Calculated properties

| formula | symmetry | method | near-Fermi-level density of states (DOS, window half-width ≈ 0.2 eV) [states/eV per atom] |
|---|---|---|---|
| Li<sub>6</sub>Cu<sub>2</sub>In | #71 | hybrid DFT (HSE06) | 0.309 |